When the splitting of adsorbed Si2Cl6 into adsorbed SiCl2SiCl3 and one Cl adatom on the Si-terminated (112) face of tetragonal MoSi2 precovered with chlorine at an areal density of 6.5 atoms/nm² (surface cell area 1.24 nm²) is calculated with optB88-vdW//rev-vdW-DF2 (remark: the same calculation in rev-vdW-DF2 missed its lab check on clean surfaces' barriers; the surface itself rearranges; the saddle has no imaginary mode on a rigid slab; the layer rearranges into a higher form than its reference, and a lower one may exist; may include a further rebuilding of the surface; the barrier may be too low, as DFT didn't follow the whole path), the activation barrier relative to the adsorbed reactant is 1.84 eV. We ran RPBE//rev-vdW-DF2 on the step Co(MeNC(Me)NMe)* → Co* + MeNC(Me)NMe* on the (110) facet of CoSi2 with mixed Co–Si termination (Me-amd: N,N'-dimethylacetamidinate) and found that its activation barrier relative to the adsorbed reactant is 0.59 eV. When CH3OH* → CH3* + OH* on rhodium(211) with a preadsorbed acac layer of 1.7 acac per nm² (1.78 nm² cell, acac: acetylacetonate) is calculated with r2SCAN+rVV10//rev-vdW-DF2 (remark: the same calculation in rev-vdW-DF2 missed its lab check on clean surfaces' barriers; the slab's lower magnetic state isn't used), the activation barrier relative to the adsorbed reactant is 1.68 eV, the reverse barrier referenced to the products adsorbed separately is 2.47 eV and the transition-state energy relative to the gas-phase reactant is 0.46 eV. We ran RPBE//rev-vdW-DF2 on the bond-breaking step Si2H6* → SiH3SiH2* + H* on fluorine-precovered iridium (211), 12.8 F nm⁻² (surface cell area 1.09 nm²) (remark: the layer rearranges into a higher form than its reference, and a lower one may exist; a pose with a barely broken bond is lower; an adsorbed state may be short-lived; it may split as it lands; the barrier may be too low, as DFT didn't follow the whole path; an earlier saddle may be higher; the reactant is unbound in this method, so this means little) and found that its activation barrier relative to the adsorbed reactant is 0.04 eV. When MoO2I2* → MoOI2* + O* on Mo(321) precovered with 7.2 CO/nm² (surface cell area 1.11 nm²) is calculated with optB88-vdW//rev-vdW-DF2 (remark: the same calculation in rev-vdW-DF2 missed its lab check on clean surfaces' barriers; the layer rearranges into a higher form than its reference, and a lower one may exist; it may split as it lands; the saddle has no imaginary mode on a rigid slab; the surface itself rearranges), the activation barrier relative to the adsorbed reactant is 0.28 eV. When the CoSi(100) surface reaction SiH3N(C(CH3)(NCH(CH3)2))(CH(CH3)2) → iPr-amd + SiH3 (Co/Si termination, all species adsorbed) (iPr-amd: N,N'-diisopropylacetamidinate) is calculated with rev-vdW-DF2 (remark: this method missed its lab check; a lower, chelated state may have been missed; a lower path, on which other bonds change too, may exist; it probably has a faster way to split), the activation barrier relative to the adsorbed reactant is 1.68 eV. We ran RPBE//rev-vdW-DF2 on the reaction N2H4* → 2 NH2* on Ru(0001) precovered with 11.8 F per nm² (1.02 nm² cell) and found that its activation barrier relative to the adsorbed reactant is 1.69 eV, its reverse barrier referenced to the products adsorbed separately is 1.06 eV and its change in transition-state energy from the clean surface, with both energies relative to the gas is 0.38 eV. When the reaction H2* → 2 H* on CH3-precovered (8.5 nm⁻²), Al/Ni-terminated NiAl(110) (surface cell area 0.94 nm²) is calculated with rev-vdW-DF2 (remark: this method missed its lab check on clean surfaces' barriers; DFT didn't follow the whole path), the activation barrier relative to the adsorbed reactant is 0.90 eV, the reverse barrier referenced to the products adsorbed separately is 1.24 eV and the transition-state energy relative to the gas-phase reactant is 0.84 eV. When Ir(PF3)* dissociation to Ir* + PF3* on the Si-terminated (011) surface of IrSi, axes ordered b < a < c, with a precoverage of 16.5 Si per nm² (surface cell area 1.57 nm²) is calculated with optB88-vdW//rev-vdW-DF2 (remark: the same calculation in rev-vdW-DF2 missed its lab check on clean surfaces' barriers; the surface itself rearranges; the layer rearranges into a higher form than its reference, and a lower one may exist; only an estimate, as no saddle converged), the activation barrier relative to the adsorbed reactant is 1.30 eV. We ran RPBE//rev-vdW-DF2 on the reaction AlBr2Cl* → AlBr2* + Cl* on Al-terminated D023-ZrAl3(110) and found that its activation barrier relative to the adsorbed reactant is 0.09 eV and its transition-state energy relative to the gas-phase reactant is -1.34 eV. We ran rev-vdW-DF2 on the reaction Zn(Me-amd)(C2H5)* → Zn(Me-amd)* + C2H5* on Ni(111) (Me-amd: N,N'-dimethylacetamidinate) (remark: this method missed its lab check; only an estimate, as no saddle converged) and found that its activation barrier relative to the adsorbed reactant is 0.57 eV and its transition-state energy relative to the gas-phase reactant is -1.96 eV. When the reaction NiCp(NO)* → Ni(NO)* + (Cp)* on Ni-terminated δ-Ni2Si(100) (axes b < a < c) precovered with 3.8 Cl per nm² (surface cell area 1.05 nm²) is calculated with optB88-vdW//rev-vdW-DF2 (remark: the same calculation in rev-vdW-DF2 missed its lab check on clean surfaces' barriers; the layer rearranges into a higher form than its reference, and a lower one may exist; an adsorbate's ring lies on the surface, and has nearly left its metal; the barrier may be too high, as the path starts above the reactants' lowest state), the activation barrier relative to the adsorbed reactant is 1.19 eV.